Ta2AlC in P63/mmc, Mn on Ta's site
functional: r2SCAN
remark: not checked against measurements
solution energy of Mn relative to bulk Mn and bulk Ta: 1.20 eV

trigonal Al3Ni2 in P-3m1, trigonal, Mo on the Al site, energetically preferred site among the inequivalent ones
functional: PBEsol on r2SCAN geometries
remark: not checked against measurements
solution energy of Mo relative to bulk Mo and bulk Al: 2.38 eV